We ran EAM (force field) on Fe2PtNi [Pmmm] (+3% biaxial strain in the (010) plane) and found that its E$_{strain}$ is 0.778 meV/atom and its mean biaxial stress (tension positive) is -0.913 GPa.
We ran PET-MAD-S 1.6 (machine-learned potential) on Mg5ZnO6 [C2/m] (+1% biaxial strain in the (001) plane) and found that its E$_{strain}$ is 1.992 meV/atom and its mean biaxial stress (tension positive) is 3.362 GPa.
We ran PET-OMat-S (machine-learned potential) on In$_8$Sb$_5$As$_3$ [Pm] and found that its polycrystalline shear modulus in the Voigt-Reuss-Hill approximation is 20.81 GPa and its Young's modulus (Voigt–Reuss–Hill average) is 53.11 GPa.
We ran DFT-PBEsol on K$_3$Cl$_2$Br [P-6m2] (P-6m2-type order, 25% pairs of dissimilar atoms) (remark: doubtful: it includes the strain energy of another functional's geometry) and found that its relative energy taking the P-6m2 atomic ordering with 38% unlike-species pairs as zero is -1.545 meV/atom.